Calculated properties

PbO2 (P2/m, no. 10) was studied in r²SCAN, where its area-weighted mean surface energy from the Wulff construction equals 0.52 J m-2, its ECS flatness equals 1.07, its elongation ratio of the Wulff shape equals 1.68 and its formation energy of a 5 nm nanoparticle equals -0.802 eV per atom. Within GGA-PBEsol, Ir8Pd3Hg3CdGa3Al6 (Pmm2) is found to have an area-weighted mean surface energy from the Wulff construction of 0.87 J m-2, a surface area fraction of the dominant form on the equilibrium crystal shape of 63 %, an ECS flatness of 3.35, an elongation ratio of the Wulff shape of 1.01, a sphericity (Wulff construction) of 0.70 and a formation energy of a 5 nm nanoparticle of -0.504 eV per atom. LiTi16Ta5C14O9 (Cm, no. 8) was studied in r²SCAN, where its area-weighted mean surface energy from the Wulff construction equals 0.60 J m-2, its surface area fraction of the dominant form on the equilibrium crystal shape equals 73 %, its ECS flatness equals 6.17, its elongation ratio of the Wulff shape equals 1, its sphericity (Wulff construction) equals 0.53 and its formation energy of a 5 nm nanoparticle equals -1.562 eV per atom. Hf2Sb (I4/mmm, no. 139) was studied in r²SCAN, where its area-weighted mean surface energy from the Wulff construction equals 1.35 J m-2, its surface area fraction of the dominant form on the equilibrium crystal shape equals 51 %, its ECS flatness equals 1.13, its elongation ratio of the Wulff shape equals 1, its sphericity (Wulff construction) equals 0.93 and its formation energy of a 5 nm nanoparticle equals -0.260 eV per atom. Ir2AgAs2Cl (I4/mmm, no. 139) (face: (0 0 1)) was studied in r²SCAN, where its area-weighted mean surface energy from the Wulff construction equals 0.36 J m-2, its surface area fraction of the dominant form on the equilibrium crystal shape equals 77 %, its ECS flatness equals 6.88, its elongation ratio of the Wulff shape equals 1, its sphericity (Wulff construction) equals 0.54 and its formation energy of a 5 nm nanoparticle equals -0.292 eV per atom. Within r²SCAN, Ba3IrO6 (P2_1/c, no. 14) is found to have an area-weighted mean surface energy from the Wulff construction of 0.84 J m-2, an ECS flatness of 1.01, an elongation ratio of the Wulff shape of 1.06, a sphericity (Wulff construction) of 0.95 and a formation energy of a 5 nm nanoparticle of -2.115 eV per atom. Within r²SCAN, Cs2BaHf2O6 (I4/mmm) is found to have an area-weighted mean surface energy from the Wulff construction of 0.23 J m-2, a surface area fraction of the dominant form on the equilibrium crystal shape of 76 %, an ECS flatness of 5.8, an elongation ratio of the Wulff shape of 1, a sphericity (Wulff construction) of 0.57 and a formation energy of a 5 nm nanoparticle of -2.969 eV per atom. PrRh4Hg2B2 (P6/mmm, no. 191) was studied in r²SCAN, where its area-weighted mean surface energy from the Wulff construction equals 0.91 J m-2, its surface area fraction of the dominant form on the equilibrium crystal shape equals 54 %, its ECS flatness equals 2.4, its elongation ratio of the Wulff shape equals 1, its sphericity (Wulff construction) equals 0.79 and its formation energy of a 5 nm nanoparticle equals -0.401 eV per atom. Within r²SCAN, KCo20As6 (P-3m1, no. 164) is found to have an area-weighted mean surface energy from the Wulff construction of 1.05 J m-2, a surface area fraction of the dominant form on the equilibrium crystal shape of 66 %, an ECS flatness of 1, an elongation ratio of the Wulff shape of 1.57, a sphericity (Wulff construction) of 0.90 and a formation energy of a 5 nm nanoparticle of 0.079 eV per atom. Within r2SCAN+rVV10, chalcopyrite CuInS2 (I-42d) is found to have an area-weighted mean surface energy from the Wulff construction of 0.69 J m-2, a surface area fraction of the dominant form on the equilibrium crystal shape of 40 %, an ECS flatness of 1, an elongation ratio of the Wulff shape of 1.19, a sphericity (Wulff construction) of 0.93 and a formation energy of a 5 nm nanoparticle of -0.522 eV per atom. Within r²SCAN, KIr3O6 (P-31m, no. 162) is found to have an area-weighted mean surface energy from the Wulff construction of 0.60 J m-2, a surface area fraction of the dominant form on the equilibrium crystal shape of 50 %, an ECS flatness of 3.03, an elongation ratio of the Wulff shape of 1 and a formation energy of a 5 nm nanoparticle of -0.835 eV per atom. HgTe7 (P3_121, no. 152) was studied in r2SCAN+rVV10, where its area-weighted mean surface energy from the Wulff construction equals 0.28 J m-2, its surface area fraction of the dominant form on the equilibrium crystal shape equals 52 %, its ECS flatness equals 1, its elongation ratio of the Wulff shape equals 1.59, its sphericity (Wulff construction) equals 0.85 and its formation energy of a 5 nm nanoparticle equals 0.048 eV per atom. Cs4Ca4La10Te15 (P-3m1) was studied in r2SCAN+rVV10, where its area-weighted mean surface energy from the Wulff construction equals 0.31 J m-2, its surface area fraction of the dominant form on the equilibrium crystal shape equals 71 % and its elongation ratio of the Wulff shape equals 1. Within r2SCAN+rVV10, Ge15Se2 (P-3m1, no. 164) is found to have an area-weighted mean surface energy from the Wulff construction of 0.42 J m-2, a surface area fraction of the dominant form on the equilibrium crystal shape of 73 %, an ECS flatness of 5.13, an elongation ratio of the Wulff shape of 1, a sphericity (Wulff construction) of 0.61 and a formation energy of a 5 nm nanoparticle of 0.097 eV per atom. Within r²SCAN, PbSn(BO3)2 (R-3) is found to have an area-weighted mean surface energy from the Wulff construction of 0.68 J m-2, a surface area fraction of the dominant form on the equilibrium crystal shape of 38 %, an ECS flatness of 1.76, an elongation ratio of the Wulff shape of 1, a sphericity (Wulff construction) of 0.88 and a formation energy of a 5 nm nanoparticle of -2.079 eV per atom. Cu3Nb7O19 (P63/m) was studied in r2SCAN+U (remark: with most of the surface rearranged), where its area-weighted mean surface energy from the Wulff construction equals 0.98 J m-2, its ECS flatness equals 1, its elongation ratio of the Wulff shape equals 1.37, its sphericity (Wulff construction) equals 0.95 and its formation energy of a 5 nm nanoparticle equals -2.503 eV per atom. Within r2SCAN+rVV10, Tb2NBr3 (C2/m, no. 12) is found to have an area-weighted mean surface energy from the Wulff construction of 0.23 J m-2, a surface area fraction of the dominant form on the equilibrium crystal shape of 49 %, an ECS flatness of 2.02, an elongation ratio of the Wulff shape of 1.6, a sphericity (Wulff construction) of 0.77 and a formation energy of a 5 nm nanoparticle of -2.083 eV per atom. L12 Ni3Sn (Pm-3m) was studied in r²SCAN, where its area-weighted mean surface energy from the Wulff construction equals 1.67 J m-2, its ECS flatness equals 1, its elongation ratio of the Wulff shape equals 1, its sphericity (Wulff construction) equals 0.92 and its formation energy of a 5 nm nanoparticle equals 0.042 eV per atom. Within r²SCAN, Sc2Zr3S9 (C2/m) is found to have an area-weighted mean surface energy from the Wulff construction of 0.40 J m-2, a surface area fraction of the dominant form on the equilibrium crystal shape of 42 %, an ECS flatness of 2.49, an elongation ratio of the Wulff shape of 1.01, a sphericity (Wulff construction) of 0.79 and a formation energy of a 5 nm nanoparticle of -1.838 eV per atom. InSbO4 (P4/m, no. 83) was studied in GGA-PBEsol, where its area-weighted mean surface energy from the Wulff construction equals 0.58 J m-2, its surface area fraction of the dominant form on the equilibrium crystal shape equals 66 %, its ECS flatness equals 1, its elongation ratio of the Wulff shape equals 2.39, its sphericity (Wulff construction) equals 0.82 and its formation energy of a 5 nm nanoparticle equals -1.393 eV per atom. hexagonal GeSb4Te7 (P-3m1) was studied in vdW-DF-cx, where its area-weighted mean surface energy from the Wulff construction equals 0.35 J m-2, its surface area fraction of the dominant form on the equilibrium crystal shape equals 46 %, its ECS flatness equals 2.17, its elongation ratio of the Wulff shape equals 1, its sphericity (Wulff construction) equals 0.83 and its formation energy of a 5 nm nanoparticle equals -0.019 eV per atom. Nb3Mo2In2B5 (Cmcm, no. 63) was studied in r2SCAN+rVV10, where its area-weighted mean surface energy from the Wulff construction equals 1.52 J m-2, its surface area fraction of the dominant form on the equilibrium crystal shape equals 59 %, its ECS flatness equals 2.85, its elongation ratio of the Wulff shape equals 1.09, its sphericity (Wulff construction) equals 0.75 and its formation energy of a 5 nm nanoparticle equals -0.388 eV per atom. SbTe5 (C2) was studied in r2SCAN+D4, where its area-weighted mean surface energy from the Wulff construction equals 0.23 J m-2 and its surface area fraction of the dominant form on the equilibrium crystal shape equals 27 %. YBO3 (R-3c, no. 167) was studied in r²SCAN, where its area-weighted mean surface energy from the Wulff construction equals 1.00 J m-2, its ECS flatness equals 1.24, its elongation ratio of the Wulff shape equals 1 and its formation energy of a 5 nm nanoparticle equals -3.245 eV per atom. HfTi2O6 (C2/m, no. 12) was studied in r2SCAN+rVV10, where its area-weighted mean surface energy from the Wulff construction equals 0.96 J m-2, its surface area fraction of the dominant form on the equilibrium crystal shape equals 43 %, its ECS flatness equals 1.16, its elongation ratio of the Wulff shape equals 1.17, its sphericity (Wulff construction) equals 0.88 and its formation energy of a 5 nm nanoparticle equals -3.381 eV per atom. Within r²SCAN, Ba2SrNiNb2O9 (P-3m1, no. 164) is found to have an area-weighted mean surface energy from the Wulff construction of 1.06 J m-2, a surface area fraction of the dominant form on the equilibrium crystal shape of 48 %, an ECS flatness of 1.17, an elongation ratio of the Wulff shape of 1, a sphericity (Wulff construction) of 0.94 and a formation energy of a 5 nm nanoparticle of -2.847 eV per atom. Within r2SCAN+rVV10, La3BiN (P6_3/mmc, no. 194) is found to have an area-weighted mean surface energy from the Wulff construction of 0.86 J m-2, a surface area fraction of the dominant form on the equilibrium crystal shape of 42 %, an ECS flatness of 1, an elongation ratio of the Wulff shape of 1.32, a sphericity (Wulff construction) of 0.95 and a formation energy of a 5 nm nanoparticle of -1.019 eV per atom. Ta20Si13 (C2/c) was studied in r²SCAN, where its area-weighted mean surface energy from the Wulff construction equals 2.22 J m-2, its surface area fraction of the dominant form on the equilibrium crystal shape equals 26 %, its ECS flatness equals 1.4, its elongation ratio of the Wulff shape equals 1.02, its sphericity (Wulff construction) equals 0.93 and its formation energy of a 5 nm nanoparticle equals -0.340 eV per atom. W9As (P4/nmm, no. 129) was studied in r²SCAN, where its area-weighted mean surface energy from the Wulff construction equals 0.35 J m-2, its surface area fraction of the dominant form on the equilibrium crystal shape equals 92 %, its ECS flatness equals 22.24, its elongation ratio of the Wulff shape equals 1 and its sphericity (Wulff construction) equals 0.28. Na2ZnB2O5 (C2/c, no. 15) was studied in r²SCAN, where its area-weighted mean surface energy from the Wulff construction equals 0.38 J m-2, its surface area fraction of the dominant form on the equilibrium crystal shape equals 73 %, its ECS flatness equals 1.05, its elongation ratio of the Wulff shape equals 2.8, its sphericity (Wulff construction) equals 0.77 and its formation energy of a 5 nm nanoparticle equals -2.198 eV per atom. Within r²SCAN, Ta21Se4S3 (Cm, no. 8) is found to have an area-weighted mean surface energy from the Wulff construction of 0.61 J m-2, a surface area fraction of the dominant form on the equilibrium crystal shape of 76 %, an ECS flatness of 6.56, an elongation ratio of the Wulff shape of 1.01, a sphericity (Wulff construction) of 0.55 and a formation energy of a 5 nm nanoparticle of -0.227 eV per atom. Within r²SCAN, K2Si3O7 (Cmc2_1, no. 36) is found to have an area-weighted mean surface energy from the Wulff construction of 0.54 J m-2, a surface area fraction of the dominant form on the equilibrium crystal shape of 60 % and a formation energy of a 5 nm nanoparticle of -2.687 eV per atom.